r²SCAN predicts that a film, in (100) orientation, of GeN₄SiSn (about 14 Å thick (on the ordered crystal's own axes), with Hf for the outermost Sn) has an electron affinity of 4.33 eV. PBE+D3(BJ) predicts that a free-standing 2D crystal of SSeW [P3m1] (3 layers) (remark: doubtful) has an electron affinity of 5.25 eV. HSE06@PBE predicts that a free-standing 2D crystal of ordered InSe₀.₅S₀.₅ [R3m] (2 layers) (remark: doubtful) has an electron affinity of 4.61 eV. GGA-PBEsol gives the (001) facet of CaI₂ [Pnnm] (6.8 Å film) an electron affinity of 2.40 eV. LDA predicts that a film, in (0001) orientation, of O₂Si (about 13 Å thick) has an electron affinity of 4.90 eV. GGA-PBE predicts that the (001) facet of rock salt MgS (15.5 Å film) has an electron affinity of 2.70 eV. GGA-PBE predicts that the (100) facet of Al₃AsIn₂P₄ [Imm2] (4.0 Å film) has an electron affinity of 3.83 eV. GGA-PBEsol gives the (11-20) surface of CdZnSe2 [R3m] (4.1 Å film) an electron affinity of 3.67 eV. GGA-PBE predicts that the (11-20) surface of NaYS2 [R-3m] (7.9 Å film) has an electron affinity of 2.55 eV. PBEsol+D3(BJ) predicts that the (11-20) surface of Ga2NAs [P3m1] (7.1 Å film) has an electron affinity of 4.39 eV. LDA gives a free-standing 2D crystal of BiS₂Sc₃Se₂Te₂ (remark: doubtful) an electron affinity of 5.44 eV. r²SCAN gives the (101̄0) facet of cinnabar CdTe (5.2 Å film) an electron affinity of 3.94 eV. When CdTe (zinc blende, F-43m) is measured, the electron affinity is 4.28 eV (300 K). GGA-PBE predicts that the (001) facet of KS₂Sb [C2/c] (5.9 Å film) has an electron affinity of 3.37 eV. GGA-PBEsol gives a film, in (100) orientation, of ordered Ga₀.₅Al₀.₅N (about 10 Å thick ({11-20} on the underlying hexagonal axes), with Sc for the outermost Al) an electron affinity of 2.03 eV. PBE0@PBE predicts that the (010) facet of ordered Mg₀.₂₅Zn₀.₇₅O [Cm] (4.9 Å film) has an electron affinity of 3.28 eV. GGA-PBE gives the (010) surface of Si2N2O [Cmc21] (5.5 Å film) an electron affinity of 3.71 eV. GGA-PBEsol predicts that the (100) facet of CGeSi₂ [Pmn2₁] (8.5 Å film) has an electron affinity of 4.50 eV. BLYP gives the (010) facet of ordered Ge₀.₅Si₀.₅P [Cm] (3.5 Å film) an electron affinity of 4.15 eV. HSEsol predicts that a free-standing 2D crystal of 1T-SSeSn (2 layers) (remark: doubtful) has an electron affinity of 5.47 eV. WC gives the (110) facet of N₂ScY [P4/mmm] (11.8 Å film) an electron affinity of 2.95 eV. GGA-PBE gives the (001) facet of diamond cubic Si (4.1 Å film, hydrogen-capped) an electron affinity of 3.37 eV. GGA-PBE predicts that a free-standing 2D crystal of ordered As₂Se₁.₅S₁.₅ (remark: doubtful) has an electron affinity of 3.83 eV. PBE+D3(BJ) gives a sheet of CNH6F [R3m] (1 layer) (remark: doubtful) an electron affinity of 2.94 eV. LDA predicts that the (110) surface of zircon-type ScAsO4 [I41/amd] (9.7 Å film) has an electron affinity of 5.07 eV.